crystal  space group  system  method  result
Zr2TiO6  I4/mmm, #139  -  HSEsol  calculated bandgap energy 2.84 eV
ordered Ga1.5Al0.5O3  R3, #146  uniaxial strain ε = +3.6% along [11-20]  DFT (PBEsol)  cell volume per atom 9.6 Å³ per atom